Compound  Symmetry  Method  Remark  Energy of mixing from BaGa2 and BaGe2 in the P6/mmm structure [meV/atom]
BaGaGe  No. 187  r2SCAN+D3(BJ)  doubtful: it includes the strain energy of another functional's geometry  -88.49